First-principles data

P213 RhSi(110) on P21/c La2SiO5(010)
functional: r2SCAN+rVV10
remark: this method failed a lab check: work of separation
separation work: 1.09 J/m2

I4/mcm Ta5Si3(110) on P3121 AlAsO4(01-12)
functional: r2SCAN+rVV10 with HSE06 band edges
remark: this method failed a lab check: a barrier's change between two metals on one substrate
ΦBn: 1.37 eV
ΦBp: 4.86 eV

CuZn(110) deposited on Ti-terminated 211 MAX-type Ti₂AlC(0001)
functional: r2SCAN+rVV10
ideal work of separation (W_sep): 4.01 J/m2
work of adhesion (capped at twice the metal surface energy): 3.23 J/m2
contact angle (CA): 0 deg
film–substrate separation: 2.22 angstrom

NaBr(110)/InTaO₄(110)
functional: r2SCAN+rVV10
separation work: 0.606 J/m2
closest atomic contact across the interface: 2.21 angstrom
interface dipole: -0.444 eV